{"formula": "MgZnO2, Pmc2₁ phase, with 12.5% of Zn replaced by Sn (2.6 × 10^21 cm^-3)", "case": "ordered alloy, neutral dopants in a periodic supercell, undoped r2SCAN lattice parameters, without SOC", "xc": "TASK on r2SCAN geometries", "remark": "not checked against measurements; the host is distorted throughout the cell", "theoretical centroid of the second-lowest in-gap impurity band, measured from the valence band maximum [eV]": 1.59, "theoretical second-lowest in-gap impurity band bottom above the VBM [eV]": 1.27, "theoretical maximum energy of the second-lowest defect band in the gap above the VBM [eV]": 1.73, "filling of the second-lowest dopant-induced band in the gap [%]": 100, "second-lowest in-gap impurity-band weight on Sn [%]": 26, "Sn-neighbor share of the second-lowest in-gap impurity band [%]": 52}
{"formula": "3.0×10²¹ cm⁻³ Ti-doped SiC (polytype 4H, P63mc, C-site dopant fraction 6.25%)", "case": "ordered neutral k-site dopants, 4 Si neighbors, undoped-host lattice (r2SCAN), site sym. m, w/o SOC", "xc": "r2SCAN", "remark": "not checked against measurements; the structure may be peculiar to so small a cell", "theoretical centroid of the second-lowest in-gap impurity band, measured from the valence band maximum [eV]": 1.67, "theoretical second-lowest in-gap impurity band bottom above the VBM [eV]": 1.56, "theoretical maximum energy of the second-lowest defect band in the gap above the VBM [eV]": 1.90, "filling of the second-lowest dopant-induced band in the gap [%]": 100, "second-lowest in-gap impurity-band weight on Ti [%]": 46, "Ti-neighbor share of the second-lowest in-gap impurity band [%]": 25}
{"formula": "GaN (P63mc) with Bi on 6.25% of the N sites (2.7×10²¹ cm⁻³)", "case": "periodic array of neutral dopants, at the undoped r2SCAN lattice, no spin-orbit coupling", "xc": "HSE06 on r2SCAN geometries", "remark": "not checked against measurements", "theoretical centroid of the second-lowest in-gap impurity band, measured from the valence band maximum [eV]": 1.49, "theoretical second-lowest in-gap impurity band bottom above the VBM [eV]": 1.25, "theoretical maximum energy of the second-lowest defect band in the gap above the VBM [eV]": 2.94, "filling of the second-lowest dopant-induced band in the gap [%]": 100, "second-lowest in-gap impurity-band weight on Bi [%]": 37, "Bi-neighbor share of the second-lowest in-gap impurity band [%]": 22}
{"formula": "substitutionally Hf-doped Zn2SnO4 (P4122) (12.5% of Zn sites, 3.1×10²¹ cm⁻³)", "case": "ordered neutral dopants, site CN = 6 (O neighbors), undoped-host lattice (r2SCAN), site sym. 1, w/o SOC", "xc": "HSE06 on r2SCAN geometries", "remark": "not checked against measurements; another form is close in energy, and other methods may prefer it", "theoretical centroid of the second-lowest in-gap impurity band, measured from the valence band maximum [eV]": 2.96, "theoretical second-lowest in-gap impurity band bottom above the VBM [eV]": 2.06, "theoretical maximum energy of the second-lowest defect band in the gap above the VBM [eV]": 3.23, "filling of the second-lowest dopant-induced band in the gap [%]": 100, "second-lowest in-gap impurity-band weight on Hf [%]": 2, "Hf-neighbor share of the second-lowest in-gap impurity band [%]": 37}
{"formula": "Se-doped In2O3 (Ia-3, 9.5×10²⁰ cm⁻³, 3.12% of In sites substituted)", "case": "ordered neutral dopants, site CN = 6 (O neighbors), undoped-host lattice (r2SCAN), site sym. 1, w/o SOC", "xc": "TASK on r2SCAN geometries", "remark": "not checked against measurements; another form is close in energy, and other methods may prefer it", "theoretical centroid of the second-lowest in-gap impurity band, measured from the valence band maximum [eV]": 0.52, "theoretical second-lowest in-gap impurity band bottom above the VBM [eV]": 0.42, "theoretical maximum energy of the second-lowest defect band in the gap above the VBM [eV]": 0.55, "filling of the second-lowest dopant-induced band in the gap [%]": 100, "second-lowest in-gap impurity-band weight on Se [%]": 15, "Se-neighbor share of the second-lowest in-gap impurity band [%]": 66}
{"formula": "InGaZnO4 (R3m) with P on 11.1% of the Zn sites (1.4×10²¹ cm⁻³)", "case": "crystal with Ga and Zn in separate layers, periodic array of neutral dopants, at the undoped r2SCAN lattice, site symmetry m, no spin-orbit coupling", "xc": "HSE06 on r2SCAN geometries", "remark": "not checked against measurements; the host is distorted throughout the cell; another form is close in energy, and other methods may prefer it; the valence band edge is ill-defined", "theoretical centroid of the second-lowest in-gap impurity band, measured from the valence band maximum [eV]": 1.61, "theoretical second-lowest in-gap impurity band bottom above the VBM [eV]": 1.41, "theoretical maximum energy of the second-lowest defect band in the gap above the VBM [eV]": 1.66, "filling of the second-lowest dopant-induced band in the gap [%]": 100, "second-lowest in-gap impurity-band weight on P [%]": 34, "P-neighbor share of the second-lowest in-gap impurity band [%]": 48}